At the vdW-DF3-opt1 level, η-AuSn<sub>4</sub> (Ccce) shows a density of electronic states g(E) within roughly 0.2 eV on either side of the Fermi level of 0.449 states/eV per atom.
According to rev-vdW-DF2, Al<sub>5</sub>PtPd<sub>2</sub> (I4/mmm) has a density of electronic states g(E) within roughly 0.2 eV on either side of the Fermi level of 0.224 states/eV per atom.
At the r2SCAN+rVV10 level, SiTe (Imma) shows a density of electronic states g(E) within roughly 0.2 eV on either side of the Fermi level of 0.111 states/eV per atom.
At the v2-sregTM level, ZrIrGa<sub>5</sub> (P4/mmm) (-2% equibiaxial strain in (001)) shows a density of electronic states g(E) within roughly 0.2 eV on either side of the Fermi level of 0.349 states/eV per atom.
According to optB88-vdW, HfO (P-62m) has a density of electronic states g(E) within roughly 0.2 eV on either side of the Fermi level of 0.031 states/eV per atom.
At the TM level, Au3In2 (P-3m1) shows a density of electronic states g(E) within roughly 0.2 eV on either side of the Fermi level of 0.274 states/eV per atom.
According to r2SCAN+D3(BJ), Ti<sub>2</sub>VSSe<sub>5</sub> (P3m1) (under +3% shear between [11-20] and [1-100]) has a density of electronic states g(E) within roughly 0.2 eV on either side of the Fermi level of 0.296 states/eV per atom, a spin polarization near the Fermi level of 36.91 % and a largest local magnetic moment (spin contribution) of 1.376 μB.
At the DFT-PBEsol level, V<sub>2</sub>Ru<sub>3</sub>Ir<sub>3</sub> (R-3m) (under +3.6% shear between [0001] and [11-20]) shows a density of electronic states g(E) within roughly 0.2 eV on either side of the Fermi level of 0.769 states/eV per atom, a strain energy per atom of 9.010 meV/atom and a shearing stress of 5.937 GPa.